Calculated properties

Q: What does BEEF-vdW give for AgAlBaGe2 (space group I-4m2)?
A: The heat of formation is -0.32 eV per atom.